Computed values

With LDA, we obtain for VAu3Se4 (P-43m) an effective mass of electrons of 1.34 m_0.